Computed values

Crystal, Symmetry, Functional, Remark, Heat of formation [eV per atom]
Sn₈S₃Se₅, C2/m, PW91, -, -0.50
TaNbP₂, Imm2, PET-MAD-S 1.6 (machine-learned potential), -, -1.06
In₂Sb₂SeTe₅, Cm, LDA, doubtful: it includes the strain energy of another functional's geometry, -0.16
GeBi₂Se₂Te₂, R3̄m, r2SCAN+rVV10, doubtful: it includes the strain energy of another functional's geometry, -0.02
Co₄GeSi₃, P2₁, LDA, doubtful: it includes the strain energy of another functional's geometry, -0.64
LaNbC2, P4/mmm, GGA-PBE, -, 0.18
GaAl₂BN₄, Pmm2, rev-vdW-DF2, -, -0.59
Zn₄SeTe₃, P4̄m2, GGA-PBEsol, -, -0.44
Ta₆CN₂, P312, GGA-PBE, doubtful: it includes the strain energy of another functional's geometry, -0.83
YPd2B2C, I4/mmm, LAK, doubtful: it includes the strain energy of another functional's geometry, -0.42
Co₂NiSi₆, Immm, GGA-PBE, -, -0.46
KYVO4, Pbcm, PBE+U, -, -2.97
LaIr₃Si₂, P6/mmm, GGA-PBEsol, -, -0.95
AlAg, P4/nmm, PET-OMat-S (machine-learned potential), -, -0.06
TaSiC₂, P6₃mc, GGA-PBE, doubtful: it includes the strain energy of another functional's geometry, 0.07
NbReMo₂Se₈, Imm2, optB88-vdW, -, -0.66